At the DFT-r2SCAN level, the GdTbP2O8 (310) surface (space group I-4m2) shows a surface energy of 0.95 J/m2.
According to DFT-r2SCAN, the In2ZnAg6 (110) surface (space group Cmcm) has a surface energy of 0.74 J/m2.
According to DFT-r2SCAN, the Cu17Sc2 (12-32) surface (space group R-3m) has a surface energy of 1.59 J/m2.
At the DFT-r2SCAN level, the InMg2SbN4 (230) surface (space group Pmn2_1) shows a surface energy of 1.43 J/m2.